[transition-state theory on r2SCAN+rVV10] a single Mo adatom on Cu(111) with Zn in a quarter of its top layer (remark: not checked against measurements; the added element's arrangement is assumed): single-path hopping rate in the most favourable direction at 25 °C = 6.5e+08 s⁻¹, single-path hopping rate in the most favourable direction at 100 °C = 3e+09 s⁻¹, single-path hopping rate in the most favourable direction at 250 °C = 1.7e+10 s⁻¹, single-path hopping rate in the most favourable direction at 400 °C = 4.6e+10 s⁻¹